Computed values

Bi₃Sb₃Se₃TeS₅, isolated sheet
functional: DFT-r2SCAN
remark: doubtful: it includes the strain energy of another functional's geometry
mixing energy relative to isostructural BiSbSeTe₂ and BiSbSeS₂ sheets: -3.475 meV atom⁻¹